Q: What does DFT-r2SCAN give for Ra₂IrO₅ (P4/mmm)?
A: The net moment is 0.00 μB/atom.

Q: What does DFT-HSE06 give for langasite-type La₃Zn₃Ge₂SbO₁₄?
A: The energy of formation is -2.31 eV/atom.

Q: What does DFT-PBE give for Ag₃NiTeF₃ (P6₃22)?
A: The density is 6.31 g/cm³, the energy above competing phases is 135 meV/atom and the cohesive energy is 3.14 eV/atom.

Task: estimate the r²SCAN+rVV10 result for Na₂Ru(OH)₆ (P-1).
Answer: largest atomic moment 1.18 μB and magnetisation 0.00 T